First-principles data

| Crystal | Space group | Case | Functional | Remark | Result |
|---|---|---|---|---|---|
| monoclinic Ba2Zr3O8 | C2/m | - | MACE-MPA-0+D3(BJ) (machine-learned potential) | - | volume 17 Å³/atom |
| tetragonal CaCuAl(100) surface | I4/mmm | 6.5 Å film | r2SCAN | doubtful | density of states within about 0.2 eV of the Fermi level 0.348 states/eV per atom |